DFT results

We ran r²SCAN+rVV10 on the reaction SiH3Cl(g) → SiH2Cl* + H* (dissociative adsorption) at two neighbouring rebonded atoms at a step's foot (bare Si and bare Si) on clean Si(001)-2×1 with rebonded SB steps (4.73 nm² cell) (remark: this method missed its lab check on barriers; the steps were kept buckled, though a level form with spins is lower in some methods) and found that its E_a from the adsorbed state is 0.13 eV, its transition state energy with respect to the isolated reactants is -0.36 eV and its overall energy barrier (largest rise from any state to a later one) is 0.13 eV.

When the reaction O-H* + SiH3Me → O-SiH2Me* + H2 (SiH3Me = methylsilane) on OH-terminated amorphous SiO₂ (4.1 OH nm⁻²) (lateral cell area: 1.45 nm²) is calculated with optB88-vdW//r²SCAN+rVV10 (remark: r2SCAN+rVV10 missed its lab check on barriers; one patch of a glass that a learned potential made; the slab has a lower form), the activation barrier relative to the adsorbed state is 1.56 eV and the TS energy relative to separated reactants is 0.91 eV.

When the reaction Cl* + H* → HCl(g) (recombinative desorption) at neighbouring atoms of two dimers in one row (Si-Cl and Si-H) on otherwise H-covered Ge(001)-2×1, with its top layer of Si (2.56 nm² cell) is calculated with rev-vdW-DF2//r²SCAN+rVV10 (remark: r2SCAN+rVV10 missed its lab check on barriers; a state with two lone dangling bonds may have a lower, spin-polarized form; the saddle may be that of another motion), the activation barrier is 2.63 eV, the activation energy of the reverse reaction starting from the adsorbed products is 0.00 eV and the overall activation energy, largest rise from any state to a later one, with desorption included is 3.04 eV.

When the ligand transfer F* + AlCl(CH3)2 → CH3* + AlFCl(CH3), which hands CH3 to a top Hf atom (originally bonded to 5 F and 1 O) on amorphous-phase HfO₂, θ(F) = 6.7 nm⁻² (lateral cell area of 1.19 nm²) is calculated with HSE06-D3(BJ)//r²SCAN+rVV10 (remark: r2SCAN+rVV10 missed its lab check on barriers; one patch of a glass that a learned potential made; the barrier may be largely the molecule's release from another site; the surface is metastable, as it has a lower form), the E_a from the adsorbed state is 1.02 eV, the TS energy relative to separated reactants is -1.03 eV, the E_a,rev (from the adsorbed products) is 0.40 eV and the overall energy barrier, desorption included (largest energy rise from any state to any later state) is 2.38 eV.